First-principles data

Formula  Symmetry  System  Theory  Remark  Result
the reaction CH2CCHNCH2* → CH2CCHNCH* + H* on Al/Cu-terminated θ-CuAl2(101)  -  -  rev-vdW-DF2  not checked against measurements  reaction energy (each species adsorbed separately) 0.49 eV
GaF3(01-12) with an extra GaF3 formula unit  -  ligand transfer F* + SiCl2(CH3)2 → Cl* + SiFCl(CH3)2, which hands Cl to the added Ga atom (originally bonded to 6 F), 2.01 nm² surface cell  r²SCAN+rVV10  not checked against measurements; includes a rearrangement after desorption; the product has a lower form  desorption energy of the gaseous product -0.09 eV
amorphous multicomponent oxide with In, Ga and Zn cations in a mole ratio of 5:1:6  -  Ga atom (bonded to 4 O; 3.13 Å from the defect) at interstitial H (charge -1; as H on metal; nearest metals In at 1.9 Å, In at 2.1 Å, Zn at 2.7 Å, Zn at 2.9 Å and In at 3.1 Å)  r²SCAN  not checked against measurements; a learned potential made the glass; usually not the lowest form at this charge; without the cell's charged background, about 0.2 eV higher per unit of positive charge; with the core hole its sign may differ  initial-state Ga 1s binding-energy shift (relative to its element's mean in the defect-free film) 0.24 eV; initial-state Ga 1s binding-energy shift (relative to the same atom without the defect) -0.05 eV
gas-phase oxidative addition Pt(CH3)2(cod) + HF → PtH(CH3)2(cod)F  -  cod: 1,5-cyclooctadiene  ωB97X-D3(BJ)  -  activation entropy at 298 K and 1 bar (from separated reactants, singlet path) -123.2 J/(mol K); zero-point contribution to the activation enthalpy (from separated reactants, singlet path) -1.5 kJ/mol
bare Ti(0001) slab  -  surface Ti atom (bonded to H and 9 Ti; level with the adsorbate-free surface's top heavy atom; one of 2 alike) beside reacted MeOH (split into CH3O (on Ti) and H (on Ti)), coverage 0.84 × 10¹⁴ cm⁻²  r²SCAN on r²SCAN+rVV10 geometries  other products may be lower  Bader charge of Ti (ground state) -0.01 e; Bader charge of Ti (with the core hole, counting its charge) -0.56 e; range of the initial-state Ti 2p3/2 shifts over the like atoms (highest less lowest) 0.06 eV
MgO  Fm-3m  Sc on Mg's site next to Sc on Mg's site, charge 0, spin 1, about D2h symmetry, nucleus: Sc with 6 O at 2.17 to 2.25 Å, part of the defect and with the most spin, mean of 2 alike  PBEsol on HSE06 geometries  transition-metal guests' couplings missed their lab check; the orbital term is left out, and may be large  isotropic ⁴⁵Sc hyperfine coupling a 1.50 MHz; axial ⁴⁵Sc hyperfine coupling b (A∥ = a + 2b) 12.1 MHz
monoclinic hafnium oxide  P2_1/c  complex of Mg incorporated on the Hf sublattice and a Cu interstitial defect, charge state +1  r²SCAN  -  Bader charge of O (one atom 3.0 Å from the defect's centre) -1.38 e; Bader charge of O (one atom 3.1 Å from the defect's centre) -1.40 e; Bader charge of Hf (one atom 3.1 Å from the defect's centre) 2.66 e; Bader charge of Hf (one atom 3.4 Å from the defect's centre) 2.66 e; Bader charge of O (one atom 3.7 Å from the defect's centre) -1.36 e; Bader charge of Hf (one atom 3.9 Å from the defect's centre) 2.62 e
uncovered, distorted (100) face of TaN in its cubic phase  -  surface N atom (bonded to 2 Ta, and to C of the adsorbate; 0.7 Å above the adsorbate-free surface's top heavy atom) beside intact adsorbed CO2, coverage 0.65 × 10¹⁴ cm⁻²  r²SCAN on r²SCAN+rVV10 geometries  the thin slab distorts; the surface is metastable, as it has a lower form; a bond of the surface opens  Bader charge of N (ground state) -1.33 e; Bader charge of N (with the core hole, counting its charge) -1.23 e
gaseous V(NMe2)2  -  name: bis(dimethylamido)vanadium  G0W0@ωB97X-D3(BJ)//ωB97X-D3(BJ)  not checked against measurements  binding energy of occupied level 7 (counted from the highest, with levels of like energy grouped) 8.3 eV; binding energy of occupied level 8 (counted from the highest, with levels of like energy grouped) 10.6 eV; binding energy of occupied level 9 (counted from the highest, with levels of like energy grouped) 11.0 eV; binding energy of occupied level 10 (counted from the highest, with levels of like energy grouped) 11.1 eV; binding energy of occupied level 11 (counted from the highest, with levels of like energy grouped) 13.0 eV; binding energy of occupied level 12 (counted from the highest, with levels of like energy grouped) 13.7 eV
gallium nitride (GaN)  -  complex of Al incorporated on the Ga sublattice and a Ga monovacancy, defect charge -1, C1 point symmetry  r²SCAN  -  bond length Al-N (the shortest at the defect) 1.811 Å; net spin moment 2 μB
amorphous ternary oxide containing indium and gallium in a mole ratio of 1 to 1  -  In atom (bonded to 6 O; 3.90 Å from the defect) at an O vacancy with one H 2.4 Å away (charge -1; as H on metal; the missing O was bonded to 1 In and 2 Ga; the metals nearest to the vacant site are Ga at 1.3 Å, In at 1.9 Å, Ga at 2.2 Å, Ga at 3.6 Å and In at 3.6 Å)  r²SCAN  not checked against measurements; a learned potential made the glass; metals trap two of the electrons, and in HSE06 such forms are almost never as stable as charge +1; without the cell's charged background, about 0.2 eV higher per unit of positive charge; with the core hole its sign may differ  initial-state In 1s binding-energy shift (relative to its element's mean in the defect-free film) -0.11 eV; initial-state In 1s binding-energy shift (relative to the same atom without the defect) 0.07 eV
an O vacancy near the interface of amorphous HfO2 on monolayer WS2  -  3.0 Å into the amorphous HfO2 from interface 2, at a site bonded to 4 Hf  HISS  one site in one model; one charge is only metastable; the same calculation in HSE06 missed its lab check  transition level above valence band of monolayer WS2 (+1/0) 2.56 eV
aluminum arsenide (AlAs)  -  complex of Be incorporated on the Al sublattice and an As monovacancy, lowest formation energy configuration for each q  DD-r²SCAN  not checked against measurements  lowest principal value of the elastic dipole (positive if it expands the crystal) (charge 0) -13.6 eV; middle principal value of the elastic dipole (positive if it expands the crystal) (charge 0) -13.6 eV; highest principal value of the elastic dipole (positive if it expands the crystal) (charge 0) -3.7 eV
gas-phase abstraction Ru(η4-C4H6)(η6-C6H5Et) + Br → Ru(cyclo[C(CHCH3)CHCHCHCHCH])(CH2CHCHCH2) + HBr  -  PhEt: ethylbenzene  ωB97M-V//ωB97X-D3(BJ)  this method missed its lab check on activation energies; the saddle lies below the separated products  activation enthalpy at 298 K (from separated reactants, doublet path) -3.5 kJ/mol
C-type dysprosium oxide  -  Bi incorporated on the Dy sublattice, Wyckoff 8a site with 6 O neighbours, mean distance 2.28 Å, chemical potentials set to the elemental phases  rev-vdW-DF2 with HSE06 band edges  the guest's 4f shell is frozen; not checked against measurements  formation energy with Fermi level in mid gap 5.99 eV; most stable charge with Fermi level in mid gap 0.00 e
transition state of the gas-phase silylation Ir(cod)Cp + SiH4 → Ir(SiH3)(cod) + CpH  -  singlet path, step 2 of 2; cod: 1,5-cyclooctadiene  ωB97X-D3(BJ)  -  magnitude of the imaginary frequency 748 cm-1; Ir-H distance (additional bond between the two reactants) 1.71 Å; Ir-H Mayer bond order (additional bond between the two reactants) 0.49; total Hirshfeld charge on the first reactant's atoms 0.15 e
rhombohedral LaAlO3  R-3c  Ca on La's site next to N on O's site, in its lowest form at each charge  DD-r²SCAN  its two charges lie on unlike sites or axes; not checked against measurements  transition level above valence band (+4/+3) 0.84 eV
gaseous Al(OEt)3  -  name: triethoxoaluminium  CCSD(T)//ωB97X-D3(BJ)  not checked against measurements  vertical ionization energy 10.31 eV; adiabatic ionization energy 9.50 eV; adiabatic electron affinity 0.17 eV; anion vertical detachment energy 1.30 eV
amorphous multicomponent oxide with In, Ga and Zn cations in a mole ratio of 3:2:1  -  H atom (neighbours Ga at 1.69 Å (which has 4 O), In at 2.10 Å (5 O), In at 2.13 Å (4 O); nearest O at 2.34 and 2.45 Å) at interstitial H (charge -1; as H on metal; nearest metals Ga at 1.7 Å, In at 2.1 Å, In at 2.1 Å, In at 2.9 Å and Ga at 3.2 Å)  LAK on r²SCAN geometries  such values missed their lab check, which had only other elements; a learned potential made the glass; usually not the lowest form at this charge  quadrupole coupling C_Q of ²H 0.038 MHz; field-gradient asymmetry η 0.69
pristine Si0.5Ge0.5(100) with buckled dimers in a p(2×2) arrangement  -  Cl atom (bonded to Zr; one of 2 alike) of intact adsorbed ZrCl4, coverage 0.82 × 10¹⁴ cm⁻²  PBEsol ΔSCF on r²SCAN+rVV10 geometries  not checked against measurements; one random arrangement of the alloy  core-level Cl 2p3/2 binding-energy shift (relative to Cl bonded to Zr in gaseous ZrCl4) -2.60 eV
hydrogen incorporated substitutionally at one lattice site 5.2 Å into ferromagnetic nickel from its (100) surface  -  H in a side position in the vacancy, including vacancy formation  BEEF-vdW on rescaled rev-vdW-DF2 geometries  the same calculation in rev-vdW-DF2 missed its lab check on pure metals  substitution energy (H taken from gaseous ½ H2, Ni returned to ferromagnetic solid Ni) 1.48 eV
(001)-oriented ferroelectric Hf0.5Zr0.5O2 film (Pca2_1) sandwiched between short-circuited TaN(001) electrodes  -  single-domain ordered-alloy slab with 8 cation planes, rock-salt-structured TaN strained to match it, abrupt contacts, P = 0 for cubic fluorite  r²SCAN+rVV10  not checked against measurements; the electrode is strained by up to 6.9%  out-of-plane electric field in the film (negative if it opposes the polarization) -2.9 MV/cm
initially bare diamond(100), with symmetric dimers (2×1), after adsorbing 7.9 HCl per nm²  -  reaction HCl(g) → HCl(surface, split or whole), 1.01 nm² surface cell  rev-vdW-DF2//r²SCAN+rVV10  r2SCAN+rVV10 missed its lab check on metals; r2SCAN+rVV10's magnetism here may be an artefact  mean reaction energy (from zero up to this coverage) -3.09 eV; mean reaction energy (from 4.0 per nm² up to this coverage) -2.88 eV
bare monoclinic ZrO2(-111)  -  Si atom (bonded to H and 3 C) of intact adsorbed SiHMe3, coverage 0.75 per nm²  PBEsol ΔSCF on r²SCAN+rVV10 geometries  its lab check passed, but had no case like this; at best metastable, as a reacted form is lower  core-level Si 2p3/2 binding energy (from the vacuum level of the adsorbate-free surface, calibrated to one measured line) 105.85 eV
wurtzite AlN  P63mc  Hf on Al's site next to Sc on Al's site, charge -1, spin 1, about Cs symmetry, nucleus: N with 3 Al at 1.86 to 1.87 Å, 1 Sc at 2.13 Å and 1 Hf at 2.79 Å, 2.79 Å from the atom with the most spin  PBEsol on HSE06 geometries  -  isotropic ¹⁴N hyperfine coupling a 0.69 MHz; axial ¹⁴N hyperfine coupling b (A∥ = a + 2b) -0.50 MHz; quadrupole coupling eQVzz/h of ¹⁴N -1.14 MHz; net spin on the atom (in its Voronoi cell) 0.070 electrons
amorphous multicomponent oxide with In, Ga and Zn cations in a mole ratio of 1:4:1  -  quenched sample no. 3, free of defects  LAK ΔSCF on r²SCAN geometries  such values missed their lab check; a learned potential made the glass  change in the mean binding-energy difference O 1s less In 3d (relative to crystalline In2O3) 0.25 eV; change in the mean binding-energy difference O 1s less Ga 2p (relative to crystalline β-Ga2O3) -0.09 eV; change in the mean binding-energy difference O 1s less Zn 2p (relative to crystalline ZnO) -0.20 eV
aqueous cleavage of the Sn-O bond of Sn(CH3)(OH)2-OSn(OH)2CH3 (a cluster model of a tin-oxo resist) by two HF  -  route starting with metal binding of the new group, in 1 M pre-associated etchant with 3 extra explicit solvent waters  PBE0-D3(BJ)/SMD//B3LYP-D4  this method missed its lab check; the metal has fewer neighbors than in many solids, so may react far more easily than its film; the metal may hold too few waters; ωB97M-V's barriers on metals are below measured ones; forms with a further bridge, which can be much lower, were left out  log10 of the Eyring rate per bond in s⁻¹ (25 °C, 1 mol/L of preassociated etchant) 7.6
hexagonal lanthanum oxide  P-3m1  Zn incorporated on the La sublattice, charge +2, spin 3/2, about C3v symmetry, nucleus: O with 1 Zn at 2.00 Å and 3 La at 2.43 to 2.61 Å, 3.13 Å from the atom with the most spin, mean of 3 alike  HSE06  a lower, rearranged state exists; the ground state is unsure  isotropic ¹⁷O hyperfine coupling a -2.29 MHz; axial ¹⁷O hyperfine coupling b (A∥ = a + 2b) -2.02 MHz; quadrupole coupling eQVzz/h of ¹⁷O -2.73 MHz; field-gradient asymmetry η 0.54; net spin on the atom (in its Voronoi cell) 0.057 electrons; net s spin on the atom (in its PAW sphere) 0.001 electrons
alpha-quartz SiO2  P3221  C on Si's site next to interstitial Na, in its lowest form at each charge  HSE06  the supercell may bias an open shell's anisotropy; not checked against measurements  slope of the formation energy with tensile biaxial strain in the (001) plane (charge 0) -65 meV/%; slope of the formation energy with tensile strain under uniaxial stress along [100] (charge 0, minimum over orientations) -48 meV/%; slope of the formation energy with tensile strain under uniaxial stress along [100] (charge 0, maximum over orientations) -21 meV/%
W monomer on V(110)  -  -  PBEsol  -  distance to the nearest V atom (at its lowest site) 2.29 Å; height above the clean surface's outermost atom (at its lowest site) 1.59 Å; Bader charge (at its lowest site) -0.58 e; magnitude of its Hirshfeld spin moment (at its lowest site) 0.00 μB
bare W(110)  -  band of the symmetric W-F stretch of F bonded to two W (mixed with the W-F stretch of F bonded to Mo and W; one mode per cell) at the reacting site after the step MoF6 → MoF5* + F*, 1.1 nm² cell  rev-vdW-DF2  not checked against measurements; the product may have lower forms  infrared intensity (per cell, field normal to the surface) 1.0 km/mol
tetragonal perovskite barium titanate  -  Nb incorporated on the Ba sublattice  DD-RSH-CAM  the perfect host is probably unstable at 0 K  distance from the Nb atom to its nearest neighbour, O (charge +3) 1.90 Å; displacement of the Nb atom from the lattice site (charge +3) 1.02 Å; distance from the Nb atom to its nearest neighbour, O (charge +2) 1.95 Å; displacement of the Nb atom from the lattice site (charge +2) 1.01 Å; distance from the Nb atom to its nearest neighbour, O (charge +1) 1.95 Å; displacement of the Nb atom from the lattice site (charge +1) 0.98 Å